{"formula": "low quartz (SiO2)", "case": "(Hf_Si–Mg_Si) defect complex, in its lowest form at each charge", "xc": "HSE06 hybrid DFT", "remark": "the supercell may bias an open shell's anisotropy; depends on the cell's size; not checked against measurements", "lowest principal elastic dipole moment at charge -1 and E_F = E_v (positive sign: defect expands the lattice) [eV]": -8.9, "intermediate principal double-force moment of the defect (elastic dipole, positive = expansive), charge -1, Fermi level at the top of the valence band [eV]": 6.7, "maximum eigenvalue of the elastic dipole tensor P_ij for q = -1 and E_F = E_VBM (positive = expansive) [eV]": 20.1}
{"formula": "NiSi2(111)/TiN(111) coincidence interface with Si and N terminations respectively, P on a Si site", "case": "substituting for Si 3.0 Å from the interface plane, one solute atom per 0.88 nm², matched at 7:12 surface cells, rotated by 10.9°, TiN strained by -2.8% and -2.8%", "xc": "r2SCAN meta-GGA", "remark": "not checked against measurements; an idealized interface, with no sites tried inside the TiN", "solute binding energy relative to a substitutional site in bulk NiSi2, negative if bound [eV]": -0.43}
{"formula": "amorphous In-Ga-Zn oxide (In:Ga:Zn = 10:1:1)", "case": "O atom (bonded to 3 In; 3.33 Å from the defect) at interstitial H (charge -1; as a hydroxyl; nearest metals In at 2.4 Å, In at 2.7 Å, In at 2.8 Å, Ga at 2.9 Å and In at 3.4 Å)", "xc": "HSE06 on r2SCAN geometries", "remark": "such values missed their lab check; a learned potential made the glass; the structure isn't a minimum in HSE06; it may ionize in a larger cell; metals trap two of the electrons, and in HSE06 such forms are almost never as stable as charge +1; includes a lasting rearrangement of the glass", "¹⁷O NMR quadrupolar coupling parameter C_Q [MHz]": 5.67}
{"formula": "amorphous oxide of In and Zn in the atomic ratio 2:1", "case": "O atom (bonded to 3 In and 1 Zn; 3.10 Å from the defect) at an O vacancy (charge 0; the missing O was bonded to 2 In and 1 Zn; nearest metals In at 1.5 Å, In at 1.9 Å, Zn at 2.1 Å, Zn at 3.6 Å and In at 3.6 Å)", "xc": "LAK on r2SCAN geometries", "remark": "such values missed their lab check; a learned potential made the glass; includes a lasting rearrangement of the glass", "¹⁷O NMR quadrupolar coupling parameter C_Q [MHz]": 2.44}
{"formula": "amorphous SiOCN with 11% H (modelled as Si40O40N18C10H14)", "case": "reaction Si-N + H2S → Si-SH + H-N of one molecule with one Si-N bond, mean over 3 typical bonds", "xc": "r2SCAN+rVV10", "remark": "this method missed its lab check on reaction energies; the glass is a bond-switching model; at some sites the attacked bond doesn't fully break", "overall reaction energy from the free gas molecule and guest-free glass to the product (negative if downhill) [eV]": 1.50}
{"formula": "an N vacancy with added 2 H near the interface of Al2O3 on Al0.25Ga0.75N(0001)", "case": "1.5 Å into the Al0.25Ga0.75N from interface 1, the Ga face, (0001), of Al0.25Ga0.75N against Al2O3", "xc": "HISS", "remark": "one site in one model; shallow levels aren't counted; the passivant doesn't stay bonded at the defect; the defect moves or rebonds away from this site; its depth differs with its charge", "stable defect charge at E_F − E_V = 0, with E_V that of Al0.25Ga0.75N [e]": 5, "stable charge state at the CBM of Al0.25Ga0.75N [e]": -1}
{"formula": "breaking of the Al-N bond in a cluster model of AlN, Al(NH2)2(NH3)-NHAl(NH2)2(NH3), on reaction with H3PO4 in the aqueous phase", "case": "3 further explicit waters, etchant at 1 mol/L, a path on which the metal first binds the new group", "xc": "B3LYP-D4/C-PCM", "remark": "this method missed its lab check; the metal has fewer neighbors than in many solids, so may react far more easily than its film; the metal may hold too few waters; ωB97M-V's barriers on metals are below measured ones; forms with a further bridge, which can be much lower, were left out", "increase in Gibbs energy at 25 °C across the pair of points setting the barrier in ωB97M-V [kJ/mol]": 48.1}
{"formula": "antipolar Pbca-Hf0.5Zr0.5O2 with 3.12% of the host cations replaced by strontium and 1.56% of the oxygen sites left vacant to compensate", "case": "clamped to the polar phase's (001) plane at 0% biaxial strain, in its own lowest orientation, one quasi-random Zr16Hf15SrO63 cell", "xc": "DFT (PBEsol)", "remark": "not checked against measurements", "energy difference from the polar Pca2_1 film, E − E_film(Pca2_1) [meV per formula unit]": -12.1}
{"formula": "2×1-reconstructed Si(001), otherwise H-terminated", "case": "reaction Si(SiH3)4(g) → Si(SiH3)3* + SiH3* (dissociative adsorption) at neighbouring atoms of two dimers in one row (bare Si and bare Si), 2.36 nm² cell", "xc": "RPBE//r2SCAN+rVV10", "remark": "not checked against measurements", "adsorption energy before reaction, E(adsorbed) − E(separated) [eV]": 0.47, "energy of the product relative to the separated reactants [eV]": -1.40}
{"formula": "A-La2O3", "case": "(Zr_La–H_i) defect complex, charge +1, spin 1/2, about C1 symmetry, nucleus: La with 7 O at 2.33 to 2.94 Å and 1 H at 2.71 Å, 2.71 Å from the atom with the most spin", "xc": "PBEsol on HSE06 geometries", "remark": "this charge is never the stable one", "N↑ − N↓ in the atom's Voronoi cell [electrons]": 0.041}
{"formula": "germanium (100) surface in the 2×1 reconstruction with one hydrogen atom at each end of every dimer", "case": "etch step (*Ge)2(*GeH)Ge(OH) + H2O(g) → (*Ge)(*GeH)Ge(OH)2 + *GeH (H2O breaking the Ge-Ge back bond), 1.28 nm² cell", "xc": "r2SCAN+rVV10", "bond length d_Ge–O in the product for the bond formed in the reaction [Å]": 1.80, "bond length d_Ge–H in the product for the bond formed in the reaction [Å]": 1.54}
{"formula": "CH3O adsorbate on Ru(0001) predosed with 1.3 dmbd per square nanometre", "case": "1.59 nm² cell, dmbd: 2,3-dimethylbutadiene", "xc": "r2SCAN+rVV10//rev-vdW-DF2", "remark": "the same calculation in rev-vdW-DF2 missed its lab check on clean surfaces", "reaction energy to form it from the gases CH4, H2O and H2 [eV]": 0.47}
{"formula": "fluorinated α-Al2O3(0001), with 15.3 bridging F per nm², after adsorbing 4.4 HF per nm²", "case": "reaction HF(g) → HF(surface, split or whole), 1.37 nm² cell", "xc": "HSE06//r2SCAN+rVV10", "remark": "not checked against measurements; a rebuilt layer, which a real surface needn't reach", "avg. reaction energy, zero to current coverage [eV]": -0.64, "interval-averaged reaction energy (coverage from 2.9/nm² to the current coverage) [eV]": -0.78}
{"formula": "cubic GaAs", "case": "(Si_Ga–v_As) defect complex, charge +1, spin 1/2, about Cs symmetry, nucleus: As with 1 Si at 2.39 Å and 3 Ga at 2.49 Å, 2.39 Å from the atom with the most spin", "xc": "HSE06 hybrid DFT", "remark": "this charge is never the stable one; the isotropic part lacks core polarization; in a test radical the isotropic part was over 25% off the all-electron value", "⁷⁵As isotropic hfcc [MHz]": 33.9, "⁷⁵As anisotropic HFCC (A∥ − A_iso)/2 [MHz]": 17.4}
{"formula": "the reaction WCl6* → WCl5* + Cl* on Si-terminated tetragonal WSi2(112) precovered with 6.4 Cl per nm²", "case": "1.24 nm² cell", "xc": "harmonic transition-state theory on rev-vdW-DF2", "remark": "this method missed its lab check on clean surfaces' barriers; the layer has a lower arrangement that the search missed; the barrier may be too high, as the path starts above the reactants' lowest state; the surface itself rearranges; the layer rearranges into a higher form than its reference, and a lower one may exist; may include a further rebuilding of the surface; any barrier to entering the layer is left out; may be too fast, as any rise to the separated fragments isn't counted", "log10(s_r) at 300 °C, with s_r the reactive sticking coefficient without blocking by the layer": -1.5}
{"formula": "Ni3Si", "sg": "Pm-3m", "case": "vacancy-assisted Ag migration, on Ni's site, paired with a vacancy of Ni", "xc": "RPBE on r2SCAN geometries", "remark": "not checked against measurements", "solute–vacancy binding enthalpy at 0 K (positive when the pair is bound) [eV]": 0.34}
{"formula": "amorphous oxide of In and Zn in the atomic ratio 5:1", "case": "O atom (bonded to 4 In; 3.37 Å from the defect) at an O vacancy holding two H (charge 0; as two H on metals; the missing O was bonded to 2 In and 1 Zn; nearest metals Zn at 2.0 Å, In at 2.2 Å, In at 2.5 Å, Zn at 2.7 Å and In at 3.5 Å)", "xc": "HSE06 on r2SCAN geometries", "remark": "such values missed their lab check; a learned potential made the glass; includes a lasting rearrangement of the glass", "¹⁷O NMR quadrupolar coupling parameter C_Q [MHz]": -4.69}
{"formula": "O atom in an interstitial position near the boundary between orthorhombic Hf0.5Zr0.5O2(100) and amorphous SiO2", "case": "0.4 Å into the orthorhombic Hf0.5Zr0.5O2 from interface 2, bonded to 1 Hf + 1 Si + 1 Zr at charge +2, bonded to 1 Hf + 1 Si + 1 Zr at charge -2", "xc": "TASK", "remark": "one site in one model; the defect moves or rebonds away from this site; the same calculation in HSE06 missed its lab check", "effective correlation energy U_eff at charge state 0 [eV]": 1.61, "effective correlation energy U_eff at charge state -1 [eV]": -1.77}
{"formula": "amorphous 3:2:1 indium-gallium-zinc oxide", "case": "O atom (bonded to 3 In and 1 Ga at 1.93 to 2.43 Å), defect-free, quenched sample 7", "xc": "HSE06 on r2SCAN geometries", "remark": "such values missed their lab check; a learned potential made the glass", "¹⁷O NMR quadrupolar coupling parameter C_Q [MHz]": -2.56}
{"formula": "S substituting for one Co atom at a depth of 2.1 Å in Al/Co-terminated CoAl(110)", "case": "S relaxes off the site", "xc": "BEEF-vdW on rescaled rev-vdW-DF2 geometries", "remark": "the same calculation in rev-vdW-DF2 missed its lab check on pure metals; metastable, as a structure with a displaced host atom lies lower", "substitution energy with S referenced to gas-phase H2S minus H2 and Co to ferromagnetic bulk Co [eV]": 1.79, "energy change on moving the impurity to this site from an equivalent site 4.1 Å below the surface [eV]": -1.17}
{"formula": "sinoite (Si2N2O)", "case": "Cr hopping between interstitial positions, path: the lowest for long-range travel along one line, charge +1", "xc": "DFT (PBEsol)", "remark": "the supercell may bias an open shell's anisotropy; not checked against measurements", "lowest eigenvalue of the saddle-point elastic dipole tensor relative to the orientation-averaged ground state (positive for lattice expansion) [eV]": 3.2, "intermediate principal component of the activation elastic dipole, saddle point minus orientation-averaged ground state (positive if it expands the crystal) [eV]": 3.4, "largest eigenvalue of ΔP_ij = P_ij(saddle) − ⟨P_ij(ground state)⟩ averaged over orientations (positive for lattice expansion) [eV]": 8.7}
{"formula": "near-interface V_O for SiO2 on polar 4H-SiC faces, model 3", "case": "0.8 Å into the amorphous SiO2 from interface 1, the Si face, (0001), of 4H-SiC against SiO2, at a site bonded to 2 Si", "xc": "TASK", "remark": "one site in one model; one charge is only metastable; the carrier is trapped on other atoms nearby; the same calculation in HSE06 missed its lab check", "E_t − E_v (0/-1), 4H-SiC [eV]": 3.30}
{"formula": "abstraction SnCl2(g) + CH3(g) → SnCl(g) + CH3Cl(g)", "xc": "transition-state theory with Eckart tunneling on ωB97M-V//ωB97X-D3(BJ)", "log10 of the high-pressure-limit rate constant (cm³ molecule⁻¹ s⁻¹) at 100 °C": -23.2, "log10 of the high-pressure-limit rate constant (cm³ molecule⁻¹ s⁻¹) at 200 °C": -21.0, "log10 of the high-pressure-limit rate constant (cm³ molecule⁻¹ s⁻¹) at 300 °C": -19.5, "log10 of the high-pressure-limit rate constant (cm³ molecule⁻¹ s⁻¹) at 400 °C": -18.4}
{"formula": "cubic In2O3", "case": "Te_O, net spin 1 μB at charge +1 and 0 μB at charge 0", "xc": "HISS", "remark": "one charge is never the lowest (negative U); this method missed its lab check", "(+/0) CTL above the VBM [eV]": 2.47, "(+/0) CTL below the CBM [eV]": 1.08}
{"formula": "pristine AlN(10-10)", "case": "C atom (bonded to F and 2 C, and to Al of the surface) of intact adsorbed hexafluorobutadiene, coverage 1.08 per nm²", "xc": "r2SCAN ΔSCF on r2SCAN+rVV10 geometries", "remark": "its lab check passed, but had no case like this; at best metastable, as a reacted form is lower", "C 1s BE (vs. E_vac of the adsorbate-free surface, one-point calibration to experiment) [eV]": 291.39}
{"formula": "amorphous Ga-Zn oxide (Ga:Zn = 1:1)", "case": "O atom (bonded to 2 Ga and 1 Zn; 2.47 Å from the defect) at an O vacancy holding two H (charge 0; as two H on metals; the missing O was bonded to 2 Ga and 1 Zn; nearest metals Ga at 1.8 Å, Ga at 1.9 Å, Zn at 2.4 Å, Zn at 2.6 Å and Ga at 3.4 Å)", "xc": "LAK on r2SCAN geometries", "remark": "such values missed their lab check; a learned potential made the glass; includes a lasting rearrangement of the glass", "¹⁷O NMR quadrupolar coupling parameter C_Q [MHz]": 3.92}
{"formula": "reaction Cu(dmap)2* → Cu(CH3N(CH3)CH2CH(CH2)O)(dmap)* + H* on Al-terminated θ-CuAl2(001)", "case": "dmap: 1-dimethylamino-2-propoxide", "xc": "harmonic transition-state theory on RPBE//rev-vdW-DF2", "remark": "a bond is so stretched that an adsorbate may be little more than its pieces", "log10 of the forward rate constant in s⁻¹ at 200 °C": -3.8, "log10 of the forward rate constant in s⁻¹ at 300 °C": -0.8, "log10 of the forward rate constant in s⁻¹ at 400 °C": 1.3}
{"formula": "adsorbed rhenium cluster of 5 atoms on clean RuAl(110)", "case": "unreacted with the surface", "xc": "DFT (PBEsol)", "remark": "the same calculation in r2SCAN+rVV10 missed its lab check", "total energy difference, heaped or upright configuration minus flat-lying configuration [eV]": 0.16}
{"formula": "interstitial W in amorphous Ta3N5", "case": "mean over cells' lowest sites", "xc": "DD-PBE0 on r2SCAN geometries", "remark": "not checked against measurements; a learned potential made the glass; charge or spin leaves the guest in some cells; an electronic state is unsure; a charge between them is left out, as it didn't stay on the guest", "(6+/4+) CTL above the VBM [eV]": 1.49}
{"formula": "NiAl (CsCl prototype) with Ni replaced by Cu at the Σ5 [001](210) STGB", "case": "2.73 solute atoms per nm²", "xc": "r2SCAN + Landauer transport", "remark": "this method missed its lab check on pure metals' clean boundaries; may not be converged", "excess specific resistance relative to the clean boundary [fΩ m²]": 0.047, "area-specific resistance [fΩ m²]": 0.864, "electron reflection coefficient R (mean) [%]": 46.8, "area-normalised Landauer conductance, G/A [×10¹⁵ S/m²]": 0.5417}
{"formula": "TiSi", "sg": "Pnma", "case": "vacancy-assisted Sb migration, on Si's site, paired with a vacancy of Si, axes b < c < a", "xc": "RPBE on r2SCAN geometries", "remark": "the same calculation in r2SCAN missed its lab check", "diffusion activation energy at constant vacancy concentration [eV]": 2.59}
{"formula": "a 2-atom Fe cluster on TiN(111), with a full layer of F in the places of the next N", "xc": "r2SCAN+rVV10", "remark": "an idealized termination; this method missed its lab check; reactions weren't searched for, so a lower one may exist", "energy difference E(surface bonds broken) − E(lowest intact form) [eV]": -1.54}